Computed values

bare tetragonal SrTiO3(001), TiO2-ended, ordered monolayer of the phosphonic acid C12H27O3P (R-PO(OH)2 → RPO3H* + H*, R = dodecyl, H* on a surface anion)
functional: BEEF-vdW on rev-vdW-DF2 geometries
remark: not checked against measurements; a small difference, which magnifies errors
energy change per molecule added on taking the packing density from 2.20 to 3.30 per nm² (negative if energy is released): -3.7 eV

Re(0001) (clean surface), ordered monolayer of the amine C10H6F17N (R-NH2 → RNH2*, R = 1H,1H,2H,2H-perfluorodecyl)
functional: rev-vdW-DF2
remark: not checked against measurements; a small difference, which magnifies errors
energy change per molecule added on taking the packing density from 2.54 to 3.05 per nm² (negative if energy is released): -0.8 eV
energy change per molecule added on taking the packing density from 3.05 to 3.81 per nm² (negative if energy is released): -1.7 eV

bare (110)-oriented NiAl surface, ordered monolayer of the amine C18H39N (R-NH2 → RNH2*, R = octadecyl)
functional: r2SCAN+rVV10 on rev-vdW-DF2 geometries
remark: not checked against measurements; a small difference, which magnifies errors
energy change per molecule added on taking the packing density from 3.46 to 4.33 per nm² (negative if energy is released): -2.2 eV

bare rutile SnO2(110), ordered monolayer of the phosphonic acid C2H7O3P (R-PO(OH)2 → RPO3H* + H*, R = ethyl, H* on a surface anion)
functional: r2SCAN+rVV10 on rev-vdW-DF2 geometries
remark: not checked against measurements; sensitive to the slab's thickness; a small difference, which magnifies errors; at one density or more, not every molecule is bonded to the surface; at one density or more, a proton has passed between the heads, so the equation gives their average form
energy change per molecule added on taking the packing density from 3.11 to 4.66 per nm² (negative if energy is released): -1.3 eV

bare (100)-oriented MgO surface, ordered monolayer of the phosphonic acid C6H7O3P (R-PO(OH)2 → RPO3H* + H*, R = phenyl, H* on a surface anion)
functional: r2SCAN+rVV10 on rev-vdW-DF2 geometries
remark: not checked against measurements; a small difference, which magnifies errors; at one density or more, protons moved, so the layer isn't quite the equation's product; at one density or more, the molecules pull a cation off the surface, and may etch it
energy change per molecule added on taking the packing density from 3.25 to 3.79 per nm² (negative if energy is released): -5.1 eV
energy change per molecule added on taking the packing density from 3.79 to 4.55 per nm² (negative if energy is released): -3.6 eV

bare WC(0001), ending in W, ordered monolayer of the thiol C10H5F17S (R-SH → RS* + ½ H2, R = 1H,1H,2H,2H-perfluorodecyl)
functional: rev-vdW-DF2
remark: not checked against measurements; a small difference, which magnifies errors
energy change per molecule added on taking the packing density from 2.28 to 2.73 per nm² (negative if energy is released): -3.1 eV
energy change per molecule added on taking the packing density from 2.73 to 3.42 per nm² (negative if energy is released): -2.9 eV

bare (100)-oriented ZrN surface, ordered monolayer of the phosphonic acid C12H27O3P (R-PO(OH)2 → RPO3H* + ½ H2, R = dodecyl)
functional: BEEF-vdW on rev-vdW-DF2 geometries
remark: not checked against measurements; a small difference, which magnifies errors
energy change per molecule added on taking the packing density from 3.18 to 3.82 per nm² (negative if energy is released): -4.0 eV
energy change per molecule added on taking the packing density from 3.82 to 4.77 per nm² (negative if energy is released): -4.4 eV

4H-polytype SiC(0001) with every topmost Si atom bearing one OH, ordered monolayer of the aminosilane C10H12F5NSi (O-H* + R-SiMe2(NMe2) → O-SiMe2R* + HNMe2, R = pentafluorophenyl)
functional: BEEF-vdW on rev-vdW-DF2 geometries
remark: not checked against measurements; on the hexagonally stacked one of this polytype's two terraces; a small difference, which magnifies errors
energy change per molecule added on taking the packing density from 2.04 to 2.44 per nm² (negative if energy is released): 3.4 eV
energy change per molecule added on taking the packing density from 2.44 to 3.05 per nm² (negative if energy is released): 1.9 eV